First-principles data

PET-OMAD-S (machine-learned potential) gives the (110) surface of MgNb2Ir3 (P4/mmm) (8.2 Å film) an E_surf of 2.46 J/m².
HSEsol+SOC predicts that the (11-20) surface plane of MoRuGe (P-6m2) (10.5 Å slab) (remark: doubtful: it includes the strain energy of another functional's geometry) has an E_surf of 2.72 J/m².
r2SCAN meta-GGA predicts that the (001) surface of MgRuO4 (P21/c) (5.0 Å film) has an E_surf of 0.97 J/m².
r2SCAN meta-GGA gives the (010) surface of Hf2RuSi2 (C2/m) (4.0 Å film) an E_surf of 2.45 J/m².
MACE-MPA-0 (machine-learned potential) predicts that the (010) surface of CaNi2In2 (C2/m) (8.0 Å film) has an E_surf of 0.88 J/m².
HSE06 hybrid DFT predicts that the (001) surface of Zr2IrP (P21/m) (14.1 Å film) (remark: doubtful: it includes the strain energy of another functional's geometry) has an E_surf of 1.87 J/m².
vdW-DF2 predicts that the (100) surface of LaIrGe2Si (I4mm) (8.8 Å film) (remark: doubtful: it includes the strain energy of another functional's geometry) has an E_surf of 0.68 J/m².
SevenNet-l3i5 (machine-learned potential) predicts that the (100) surface plane of EuAgSeF (P4/nmm) (10.2 Å slab) has an E_surf of 0.55 J/m².